Compound, Space group, Functional, Remark, E − E(Cmce) [meV per atom]
bcc Bi, -, DFT (PBEsol), doubtful, 47.53
romarchite (SnO), -, vdW-DF, doubtful: it relaxed to a cell whose proportions differ from the given one's by over 8%, -95.26
ZrTe2, Pa-3, PET-MAD-S 1.6 (machine-learned potential), doubtful: it includes the strain energy of another functional's geometry, 241.3
α-quartz SiO2, P3221, MACE-MPA-0 (machine-learned potential), -, 0.930
Ga, Fm-3m, DFT-LDA, doubtful: it includes the strain energy of another functional's geometry, 35.43
SnBi, R-3m, PET-OMat-S (machine-learned potential), -, 49.36
CoSi2, P6/mmm, WC, doubtful: it includes the strain energy of another functional's geometry, 796.8